1. aqueous cleavage of the Si-H bond of Si(OSiH3)(SiH3)2-H (a cluster model of silicon's native oxide) by acid hydrolysis with H3O⁺, with 3 extra explicit water molecules and 1 M etchant, via an associative route other than the lowest route identified: LC-ωPBE-D3(BJ)/SMD//B3LYP-D4 (remark: this method missed its lab check; a structure keeps a stray imaginary mode; probably too high, as the hydronium must stay beside the bond) activation free energy at 25 °C (largest rise from the reactants or any earlier minimum) 132.6 kJ/mol
2. the aqueous cleavage of the Si-O bond of SiH(CH3)2-OSiH3 (a cluster model of a silylated oxide or low-k film) by water, 3 further explicit waters, in pure water, direct path with no adduct: DLPNO-CCSD(T)/CBS//B3LYP-D4 plus ωB97M-V/SMD solvation (remark: this method missed its lab check) activation free energy at 25 °C (largest rise from the reactants or any earlier minimum) 135.6 kJ/mol, lg(k/s⁻¹) per bond from Eyring theory in pure H2O at 25 °C -11.0
3. hydrolysis of the Y–O bond in the Y2O3 cluster model Y(OH)F(H2O)-OY(OH)2(H2O) by H2O in aqueous solution, hydrolysis in pure H₂O, 3 explicit waters in addition to the reactants: r2SCAN-D4/SMD//B3LYP-D4 (remark: this method missed its lab check; the metal has fewer neighbors than in many solids, so may react far more easily than its film; the metal may hold too few waters; ωB97M-V's barriers on metals are below measured ones; forms with a further bridge, which can be much lower, were left out) activation free energy at 25 °C (largest rise from the reactants or any earlier minimum) 28.7 kJ/mol, lg(k/s⁻¹) per bond from Eyring theory in pure H2O at 25 °C 7.8
4. hydrolysis of the Si-Si bond in SiH2(SiH3)-SiH3 (a cluster model of silicon) in aqueous solution, direct pathway with no adduct intermediate, in pure water, 2 extra water molecules treated explicitly: PBE0-D3(BJ)/SMD//B3LYP-D4 (remark: this method missed its lab check) activation free energy at 25 °C (largest rise from the reactants or any earlier minimum) 146.0 kJ/mol, lg(k/s⁻¹) per bond from Eyring theory in pure H2O at 25 °C -12.8
5. Zr-O bond breaking by H3PO4(aq) in ZrO2 modeled as a Zr(OH)F2-OZr(OH)3 cluster, 3 additional explicit waters, etchant concentration 1 mol L⁻¹, via initial coordination of the entering ligand to the metal, not the lowest route located: PBE0-D3(BJ)/SMD//B3LYP-D4 (remark: this method missed its lab check; the metal has fewer neighbors than in many solids, so may react far more easily than its film; the metal may hold too few waters; ωB97M-V's barriers on metals are below measured ones; forms with a further bridge, which can be much lower, were left out) activation free energy at 25 °C (largest rise from the reactants or any earlier minimum) 53.8 kJ/mol
6. aqueous F⁻ attack on the Si-H bond of Si(SiH3)(OH)2-H, a cluster model of silicon, in the presence of NH4⁺, 3 more waters included explicitly, 1 mol dm⁻³ etchant with its components already associated, proceeds associatively: LC-ωPBE-D3(BJ)/SMD//B3LYP-D4 (remark: this method missed its lab check) activation free energy at 25 °C (largest rise from the reactants or any earlier minimum) 72.1 kJ/mol, log₁₀(k_TST/s⁻¹) per bond (25 °C, [preassociated etchant] = 1 M) 0.2
7. Si-O bond breaking by HF(aq) in SiO2 modeled as a Si(OH)2F-OSiH3 cluster, with 6 extra explicit water molecules and 1 M etchant, via an associative route other than the lowest route identified: ωB97M-V/C-PCM//B3LYP-D4 (remark: this method missed its lab check) activation free energy at 25 °C (largest rise from the reactants or any earlier minimum) 45.6 kJ/mol
8. the aqueous cleavage of the Si-N bond of Si(CH2SiH3)(OH)2-NHSiH3 (a cluster model of SiCN) by water (helped by NH3), 3 further explicit waters, etchant at 1 mol/L, an alternative to the lowest path found, associative path: ωB97M-V/SMD//B3LYP-D4 (remark: this method missed its lab check; ωB97M-V's Si-N barriers are far below those from measured etch rates) activation free energy at 25 °C (largest rise from the reactants or any earlier minimum) 84.6 kJ/mol
9. the aqueous cleavage of the Ti-O bond of Ti(OH)3-OTi(OH)3 (a cluster model of TiO2) by H3PO4, 4 further explicit waters, etchant at 1 mol/L, a path on which the metal first binds the new group: PBE0-D3(BJ)/SMD//B3LYP-D4 (remark: this method missed its lab check; a lower path may exist; the metal has fewer neighbors than in many solids, so may react far more easily than its film; the metal may hold too few waters; ωB97M-V's barriers on metals are below measured ones; forms with a further bridge, which can be much lower, were left out) activation free energy at 25 °C (largest rise from the reactants or any earlier minimum) 49.8 kJ/mol, log10(k_Eyring/s⁻¹) per bond at 25 °C with 1 mol/L etchant 4.1
10. aqueous etch step in which acetic acid breaks the Si-O bond of the SiO2 model cluster SiF3-OSi(OH)3, 1 M etchant, 3 more waters treated explicitly, associative channel: ωB97M-V/SMD//B3LYP-D4 (remark: this method missed its lab check) activation free energy at 25 °C (largest rise from the reactants or any earlier minimum) 48.8 kJ/mol, log10(k_Eyring/s⁻¹) per bond at 25 °C with 1 mol/L etchant 4.2, decimal logarithm of the second-order Eyring rate coefficient per bond in dm³ mol⁻¹ s⁻¹ at 25 °C and infinite dilution 4.2
11. the aqueous oxidation of the Si-Sb bond of SiF3-SbH2 (a cluster model of antimony-doped silicon) by HO2⁻, 3 further explicit waters, etchant at 1 mol/L, multistep oxidation: ωB97M-V/C-PCM//B3LYP-D4 (remark: this method missed its lab check) activation free energy at 25 °C (largest rise from the reactants or any earlier minimum) 23.7 kJ/mol, log10(k_Eyring/s⁻¹) per bond at 25 °C with 1 mol/L etchant 8.6
12. the aqueous cleavage of the Si-C bond of Si(OH)2F-CH2SiH3 (a cluster model of SiC or SiCO) by NH2O⁻, 3 further explicit waters, etchant at 1 mol/L, associative path: ωB97M-V/C-PCM//B3LYP-D4 (remark: this method missed its lab check; B3LYP-D4 and ωB97M-V disagree, so the saddle may be misplaced) activation free energy at 25 °C (largest rise from the reactants or any earlier minimum) 142.2 kJ/mol, log10(k_Eyring/s⁻¹) per bond at 25 °C with 1 mol/L etchant -12.1
13. the aqueous cleavage of the Si-O bond of Si(OH)3-OAs(OH)2 (a cluster model of arsenic-doped oxide) by HF2⁻ with NH4⁺, 3 further explicit waters, etchant at 1 mol/L, its parts already together, associative path: ωB97M-V/SMD//B3LYP-D4 (remark: this method missed its lab check) activation free energy at 25 °C (largest rise from the reactants or any earlier minimum) 45.4 kJ/mol, log₁₀(k_TST/s⁻¹) per bond (25 °C, [preassociated etchant] = 1 M) 4.8
14. Si–C acid hydrolysis by H3O⁺(aq) in SiC or SiCO modeled as a Si(OH)3-CH2Si(OH)3 cluster, extra explicit waters: 3, etchant: 1 M, mechanism: direct (no adduct), path: alternative to the lowest found: ωB97M-V/SMD//B3LYP-D4 (remark: this method missed its lab check; probably too high, as the hydronium must stay beside the bond) activation free energy at 25 °C (largest rise from the reactants or any earlier minimum) 164.2 kJ/mol
15. the aqueous cleavage of the Si-O bond of Si(CF3)(OH)2-OSiH3 (a cluster model of a low-k film or a silane's monolayer) by water (helped by H3PO4), 3 further explicit waters, etchant at 1 mol/L, associative path: LC-ωPBE-D3(BJ)/SMD//B3LYP-D4 (remark: this method missed its lab check) activation free energy at 25 °C (largest rise from the reactants or any earlier minimum) 52.8 kJ/mol, log10(k_Eyring/s⁻¹) per bond at 25 °C with 1 mol/L etchant 3.5
16. Si-N bond scission by aqueous H3PO4 in SiF3-NHSiF3 (a model cluster for Si3N4), 1 M etchant, 3 more waters treated explicitly, associative channel: ωB97M-V/C-PCM//B3LYP-D4 (remark: this method missed its lab check; ωB97M-V's Si-N barriers are far below those from measured etch rates) activation free energy at 25 °C (largest rise from the reactants or any earlier minimum) 45.1 kJ/mol, log10(k_Eyring/s⁻¹) per bond at 25 °C with 1 mol/L etchant 4.9